DFT results

Compound	Space group	Method	Result	lab value
orthorhombic In2Ni	Fddd, no. 70	r2SCAN	D_calc 8.74 g/cm^3; E_hull (compound itself excluded from the hull) 35 meV per atom; cohesion energy 3.31 eV atom⁻¹; total density of states (TDOS) at EF 0.36 per eV per atom	-
monoclinic lithium metahafnate	C2/c, no. 15	r2SCAN	D_calc 6.69 g/cm^3; E_hull (compound itself excluded from the hull) -23 meV per atom; cohesion energy 6.01 eV atom⁻¹	Li2HfO3 (Cc): density 6.54 g/cm³ (directly measured, not X-ray density)
ThScAl	P4mm	r2SCAN	D_calc 7.00 g/cm^3; E_hull (compound itself excluded from the hull) 73 meV per atom; cohesion energy 4.77 eV atom⁻¹; total density of states (TDOS) at EF 0.89 per eV per atom	-
GeSi4Br2	P-3m1	r2SCAN+D4	D_calc 3.36 g/cm^3; E_hull (compound itself excluded from the hull) 51 meV per atom	-
hexagonal CsMoSb	P63/m, no. 176	r2SCAN+rVV10	D_calc 5.47 g/cm^3; E_hull (compound itself excluded from the hull) 176 meV per atom; cohesion energy 3.43 eV atom⁻¹	-
monoclinic Ba5F36GeK5Li5Rb2Zn6	Cm, no. 8	r2SCAN	D_calc 4.56 g/cm^3; E_hull (compound itself excluded from the hull) 32 meV per atom; cohesion energy 4.33 eV atom⁻¹	-
trigonal Al3B16Hf11	P-3m1, no. 164	r2SCAN	D_calc 10.31 g/cm^3; E_hull (compound itself excluded from the hull) 48 meV per atom; cohesion energy 6.90 eV atom⁻¹; total density of states (TDOS) at EF 0.16 per eV per atom	-
rhombohedral BaCaTe2	R-3m, no. 166	r2SCAN+rVV10	D_calc 4.81 g/cm^3; E_hull (compound itself excluded from the hull) 30 meV per atom; cohesion energy 4.35 eV atom⁻¹	-
CaMgZnP2	P2/m	r2SCAN	D_calc 3.15 g/cm^3; E_hull (compound itself excluded from the hull) 6 meV per atom; cohesion energy 3.40 eV atom⁻¹	-
orthorhombic gadolinium(III) sulfide	Pnma, no. 62	HSE06	D_calc 6.15 g/cm^3	density 6.15 g/cm³ (orthorhombic)
tetragonal Ba16Cu7Hf2O48Te7	P4/mmm, no. 123	r2SCAN+U	D_calc 7.05 g/cm^3	-
monoclinic Bi2O48Sn17Ti5	C2, no. 5	r2SCANh	D_calc 6.69 g/cm^3	-
triclinic Bi2ClNbO5	P-1, no. 2	r2SCAN+D4	D_calc 7.52 g/cm^3; E_hull (compound itself excluded from the hull) 22 meV per atom	-
Sc2CO	R-3m	r2SCAN	D_calc 4.08 g/cm^3; E_hull (compound itself excluded from the hull) 18 meV per atom; total density of states (TDOS) at EF 0.02 per eV per atom	-
Bi2Sn4SiO13	C2/c	r2SCAN+rVV10	D_calc 7.18 g/cm^3; E_hull (compound itself excluded from the hull) 76 meV per atom; cohesion energy 4.92 eV atom⁻¹	-
monoclinic Hf2LaNaS6	C2/m, no. 12	r2SCAN	D_calc 4.50 g/cm^3; E_hull (compound itself excluded from the hull) 67 meV per atom; cohesion energy 5.45 eV atom⁻¹	-